{"formula": "tetragonal CuAlOSe", "sg": "P4/nmm, no. 129", "case": "0.5 GPa", "xc": "r2SCAN+rVV10", "volume [Å3/atom]": 13}
{"formula": "cubic Ni4CuIn", "sg": "F-43m, no. 216", "xc": "r2SCAN", "volume [Å3/atom]": 12}
{"formula": "trigonal Ag2TiN2", "sg": "P-3m1, no. 164", "xc": "HISS", "volume [Å3/atom]": 12}
{"formula": "tetragonal Hf2ZrSiSe8", "sg": "P-42m, no. 111", "xc": "GAM", "volume [Å3/atom]": 24}